| compound | case | theory | remark | result |
|---|---|---|---|---|
| gaseous TaEtCl | name: chloro(ethyl)tantalum | B2GP-PLYP-D3(BJ)//ωB97X-D3(BJ) | a ground state's spin is unsure | relative electronic energy of the quartet state (doublet = 0) 0.15 eV |
| gaseous IrMe2⁺ | triplet, cation of: dimethyliridium | ωB97X-D3(BJ) | - | Ir–C distance (center to ligand) 1.990 angstrom; angle C-Ir-C 107 deg |
| an isolated pair of neutral Ti and W atoms | lowest electronic state found, classical scattering by the repulsive part of the potential, Ti striking W at rest, by laboratory energy | scalar-relativistic r2SCAN | not checked against measurements | nuclear stopping cross section per target atom at a projectile energy of 126 eV 161 eV Å²; nuclear stopping cross section per target atom at a projectile energy of 378 eV 318 eV Å²; nuclear stopping cross section per target atom at a projectile energy of 1260 eV 612 eV Å²; nuclear stopping cross section per target atom at a projectile energy of 3781 eV 986 eV Å² |
| hydroxylated monoclinic HfO₂ (1̄11) slab, 2.3 terminal OH and 2.3 bridging OH per nm², 3.1 OH per nm² replaced by Br | reaction OH(surface) + HBr(g) → Br(surface) + H2O(g), 1.31 nm² supercell | RPBE//r2SCAN+rVV10 | not checked against measurements | mean reaction energy between zero coverage and this coverage -0.27 eV; coverage-averaged reaction energy, 1.5 nm⁻² → this coverage -0.15 eV |